{"formula": "LaCu2/ZnTe (001) Schottky junction", "xc": "DFT-r2SCAN", "specific interface energy γi [J/m2]": -0.88}
{"formula": "Ni5Ga3/ZnSe (110) Schottky junction", "xc": "DFT-r2SCAN", "specific interface energy γi [J/m2]": 1.28}
{"formula": "NiGa/CdTe (110) Schottky junction", "xc": "DFT-r2SCAN", "specific interface energy γi [J/m2]": 1.01}
{"formula": "SnP3 on β-Ga2O3(100)", "xc": "DFT-r2SCAN", "specific interface energy γi [J/m2]": 1.18}
{"formula": "NiGe/AlP (110) Schottky junction", "xc": "DFT-r2SCAN", "specific interface energy γi [J/m2]": 1.25}
{"formula": "CaMg2/6H-SiC (0001) Schottky junction", "xc": "DFT-r2SCAN", "specific interface energy γi [J/m2]": 1.19}
{"formula": "Ni2Ge on AlP(001)", "xc": "DFT-r2SCAN", "specific interface energy γi [J/m2]": 1.04}
{"formula": "NiSi/Si (110) Schottky junction, with Te segregated at the interface", "xc": "DFT-r2SCAN", "specific interface energy γi [J/m2]": 1.41}
{"formula": "C49-TiSi2/InP (001) Schottky junction", "xc": "DFT-r2SCAN", "specific interface energy γi [J/m2]": 0.51}
{"formula": "CoSn2 on diamond(001)", "xc": "DFT-r2SCAN", "specific interface energy γi [J/m2]": 4.05}
{"formula": "Cr/GaSb (110) Schottky junction", "xc": "DFT-r2SCAN", "specific interface energy γi [J/m2]": 1.63}
{"formula": "VSi2 on Si(111), with segregated F", "xc": "DFT-r2SCAN", "specific interface energy γi [J/m2]": 0.88}
{"formula": "HfGe2/InP (110) Schottky junction", "xc": "DFT-r2SCAN", "specific interface energy γi [J/m2]": 0.55}
{"formula": "Ta2Ni on InGaAs2(001)", "xc": "DFT-r2SCAN", "specific interface energy γi [J/m2]": 0.52}
{"formula": "TaNi2 on GaN(10-10)", "xc": "DFT-r2SCAN", "specific interface energy γi [J/m2]": 1.11}
{"formula": "Ru2B3 on Ga2AsP(110)", "xc": "DFT-r2SCAN", "specific interface energy γi [J/m2]": 1.12}